Computed values

With rigid-ion Morse (force field), we obtain for MgZnO2 (magnesium zinc oxide) (C2) (+1.5% uniaxial strain along [010]) a mean atomic volume of 11.9 Å^3/atom.

Calculations on Ti2CSn MAX phase (P63/mmc) with PET-OMAD-S (machine-learned potential) yield a mean atomic volume of 14.5 Å^3/atom.

With PBEsol, we obtain for intermetallic RuRh4Al5 (P4/m) a mean atomic volume of 13.1 Å^3/atom.

Calculations on intermetallic ZrFeAuIn (P4mm) with LDA yield a net magnetic moment μ of 0.29 μB per atom.

Calculations on intermetallic AgCu3Ni2Sn2 (Amm2) (+3% biaxial strain in the (010) plane) with PET-MAD-S 1.6 (machine-learned potential) yield a mean atomic volume of 14.6 Å^3/atom.

Calculations on Hf3SiCN3 (P4mm) with r²SCAN yield a mean atomic volume of 11.5 Å^3/atom.

With LDA, we obtain for ZrTaGe2 (Pmm2) a mean atomic volume of 17.2 Å^3/atom.

With PBE, we obtain for La2AlGaO6 (lanthanum aluminum gallium oxide) (R-3) (at 15 GPa) a cell length a of 5.371 Å, a unit-cell parameter c of 13.00 Å, a mass per unit volume of 7.219 g/cm³, an average nearest-neighbor distance ⟨d_NN⟩ of 1.989 Å, a minimum first-shell coordination distance d_min of Ga of 1.948 Å and a longest Ga–X distance (X = first-shell neighbor) of 1.948 Å.

Calculations on RuCoNiSi6 (ruthenium cobalt nickel silicide) (I4mm) (at 3 GPa) with PBEsol yield a D(E) averaged from about 0.2 eV below to about 0.2 eV above E_F of 0.355 states/eV per atom.

Calculations on intermetallic Be12Co (I4/mmm) with PET-OMat-S (machine-learned potential) yield a mean atomic volume of 8.0 Å^3/atom.

With PW91, we obtain for intermetallic Ta3Co8Al (R3m) (at 10 GPa) (remark: doubtful: the result may have an error that comes from the set-up or the analysis) a highest spin moment of any atom of 0.003 μ_B.

Calculations on YScTa2O8 (P2) with r²SCAN yield a cell length a of 4.973 Å, a length of lattice vector b of 5.685 Å, a unit-cell parameter c of 5.201 Å, a mass per unit volume of 7.055 g/cm³, an average nearest-neighbor distance ⟨d_NN⟩ of 1.968 Å and an angle between the a and c axes of the conventional cell of 93.24 deg.

With r²SCAN, we obtain for Ga7BAs8 (Pm) a calculated E_g (direct) of 0.786 eV.

Calculations on intermetallic CuZn (P4/mmm) with PBE+D3(BJ) (remark: doubtful: it includes the strain energy of another functional's geometry) yield a relative energy E_rel vs. the CuPt-type polymorph of -32.86 meV per atom.

With PBEsol, we obtain for ZnHgS2 (zinc mercury sulfide) (P-4m2) (-0.75% uniaxial strain along [100]) a calculated band gap of 0.43 eV.

With PBE, we obtain for intermetallic Pd3Zn3Al2 (Pmm2) (at 6 GPa) a density of states at the Fermi energy of 0.285 states/eV per atom.

Calculations on Pb4TeSe3 (Pm-3m) with PET-MAD-S 1.6 (machine-learned potential) yield a lowest zone-center optical phonon frequency (negative if imaginary) of -35.07 cm⁻¹.

With LDA, we obtain for α-Ti (P63/mmc) a D(E) averaged from about 0.2 eV below to about 0.2 eV above E_F of 1.126 states/eV per atom.

With PET-MAD-S 1.6 (machine-learned potential), we obtain for SrAl2Ga2 (P-3m1) a ΔE_f of -0.25 eV per atom.

Calculations on zincblende HfC (at 12 GPa) with rev-vdW-DF2 yield a mean atomic volume of 14.8 Å^3/atom.

Calculations on intermetallic Pt3Cd3Ga2 (Pmm2) with PBE yield a D(E) averaged from about 0.2 eV below to about 0.2 eV above E_F of 0.332 states/eV per atom.

Calculations on AgCoOS (R3m) with PBE (remark: doubtful: the gap is so narrow that the bands may be inverted) yield a direction-averaged hole mass m_h (harmonic mean) of 2.252 m_e.

Calculations on CdMnS2 (cadmium manganese sulfide) (P3m1) with PBEsol (remark: not the ground state; without LO-TO splitting) yield a highest Γ-point phonon frequency of 303 cm⁻¹.

With PET-MAD-S 1.6 (machine-learned potential), we obtain for La2Au2GeSn (P3m1) a mean atomic volume of 25.4 Å^3/atom.